DFT results

1st TS for Si-O cleavage with HF2⁻(aq) as the etching species and the Si(OH)3-OSi(OH)3 cluster standing in for SiO2, no further explicit waters, etchant at 1 mol/L, associative path; at this point: Si-F forms
functional: ωB97M-V/SMD//B3LYP-D4
Si-O Wiberg bond order (bond to the leaving group): 0.62
net atomic charge of the silicon centre from intrinsic atomic orbitals: 1.92 e
charge of the departing O atom in the intrinsic atomic orbital basis: -1.04 e
Si-F WBO (bond being formed): 0.23

second TS of H3PO4-promoted hydrolytic Si–O bond scission in aqueous Si(OSiH3)(OH)F-OSiH3 (a molecular model of SiO2), 3 further explicit waters, etchant at 1 mol/L, associative path; at this point: H transfer
functional: ωB97M-V/SMD//B3LYP-D4
Si-O Wiberg bond order (bond to the leaving group): 0.54
net atomic charge of the silicon centre from intrinsic atomic orbitals: 1.92 e
charge of the departing O atom in the intrinsic atomic orbital basis: -1.01 e

the second transition state in the aqueous cleavage of the Si-O bond of Si(NH2)2(OH)-OSiH3 (a cluster model of silicon oxynitride) by OH⁻, 3 further explicit waters, etchant at 1 mol/L, associative path; at this point: Si-O breaks
functional: ωB97M-V/SMD//B3LYP-D4
Si-O Wiberg bond order (bond to the leaving group): 0.21
net atomic charge of the silicon centre from intrinsic atomic orbitals: 1.80 e
charge of the departing O atom in the intrinsic atomic orbital basis: -1.03 e

intermediate in the aqueous cleavage of the Si-O bond of Si(CH2Cl)(OH)2-OSiH3 (a cluster model of a low-k film or a silane's monolayer) by water (helped by H3PO4), 3 further explicit waters, etchant at 1 mol/L, associative path; at this point: adduct
functional: ωB97M-V/SMD//B3LYP-D4
Si-O Wiberg bond order (bond to the leaving group): 0.55
net atomic charge of the silicon centre from intrinsic atomic orbitals: 1.76 e
charge of the departing O atom in the intrinsic atomic orbital basis: -1.01 e

first intermediate in the aqueous cleavage of the Si-O bond of Si(OH)F2-OSi(OH)3 (a cluster model of SiO2) by F⁻, 3 further explicit waters, etchant at 1 mol/L, associative path; at this point: adduct
functional: ωB97M-V/SMD//B3LYP-D4
Si-O Wiberg bond order (bond to the leaving group): 0.69
net atomic charge of the silicon centre from intrinsic atomic orbitals: 2.00 e
charge of the departing O atom in the intrinsic atomic orbital basis: -1.03 e

SiO2 model cluster Si(OSiH3)(OH)2-OSiH3 at the third transition state of its silicon–oxygen bond cleavage by H3PO4 in aqueous medium, 3 further explicit waters, etchant at 1 mol/L, associative path; at this point: Si-O breaks
functional: ωB97M-V/SMD//B3LYP-D4
Si-O Wiberg bond order (bond to the leaving group): 0.17
net atomic charge of the silicon centre from intrinsic atomic orbitals: 1.91 e
charge of the departing O atom in the intrinsic atomic orbital basis: -0.87 e

first transition state in the aqueous cleavage of the Si-O bond of Si(OH)-O at a bridgehead of the cage Si(OSiH2O)3SiH (a cluster model of SiO2) by HF2⁻, 3 further explicit waters, etchant at 1 mol/L, associative path; at this point: Si-F forms
functional: ωB97M-V/SMD//B3LYP-D4
Si-O Wiberg bond order (bond to the leaving group): 0.67
net atomic charge of the silicon centre from intrinsic atomic orbitals: 1.89 e
charge of the departing O atom in the intrinsic atomic orbital basis: -1.01 e
Si-F WBO (bond being formed): 0.24

first transition state in the aqueous cleavage of the Si-O bond of Si(OSiH3)(OH)2-OSiH3 (a cluster model of SiO2) by HF with H3PO4, 3 further explicit waters, etchant at 1 mol/L, its parts already together, associative path; at this point: Si-F forms and H transfer
functional: ωB97M-V/SMD//B3LYP-D4
Si-O Wiberg bond order (bond to the leaving group): 0.62
net atomic charge of the silicon centre from intrinsic atomic orbitals: 1.90 e
charge of the departing O atom in the intrinsic atomic orbital basis: -1.01 e
Si-F WBO (bond being formed): 0.21

first transition state in the aqueous cleavage of the Si-O bond of Si(OSi(OH)3)F2-OSi(OH)3 (a cluster model of SiO2) by H3PO4, 3 further explicit waters, etchant at 1 mol/L, associative path; at this point: Si-O forms
functional: ωB97M-V/SMD//B3LYP-D4
Si-O Wiberg bond order (bond to the leaving group): 0.73
net atomic charge of the silicon centre from intrinsic atomic orbitals: 2.03 e
charge of the departing O atom in the intrinsic atomic orbital basis: -1.02 e
Si-O WBO (bond being formed): 0.21

fourth transition state in the aqueous cleavage of the Si-O bond of Si(OSiH3)2(OH)-OSiH3 (a cluster model of SiO2) by water, 3 further explicit waters, in pure water, associative path; at this point: Si-O breaks
functional: ωB97M-V/SMD//B3LYP-D4
Si-O Wiberg bond order (bond to the leaving group): 0.20
net atomic charge of the silicon centre from intrinsic atomic orbitals: 1.91 e
charge of the departing O atom in the intrinsic atomic orbital basis: -0.87 e

the intermediate in the aqueous cleavage of the Si-O bond of Si(OSi(OH)3)(OH)2-OSi(OH)3 (a cluster model of SiO2) by H3PO4, 3 further explicit waters, etchant at 1 mol/L, associative path; at this point: adduct
functional: ωB97M-V/SMD//B3LYP-D4
Si-O Wiberg bond order (bond to the leaving group): 0.66
net atomic charge of the silicon centre from intrinsic atomic orbitals: 1.89 e
charge of the departing O atom in the intrinsic atomic orbital basis: -1.02 e

first transition state in the aqueous cleavage of the Si-O bond of Si(OSiH3)(OH)2-OSiH3 (a cluster model of SiO2) by water (helped by H2PO4⁻), 3 further explicit waters, etchant at 1 mol/L, associative path; at this point: Si-O forms
functional: ωB97M-V/SMD//B3LYP-D4
Si-O Wiberg bond order (bond to the leaving group): 0.67
net atomic charge of the silicon centre from intrinsic atomic orbitals: 1.90 e
charge of the departing O atom in the intrinsic atomic orbital basis: -1.00 e
Si-O WBO (bond being formed): 0.17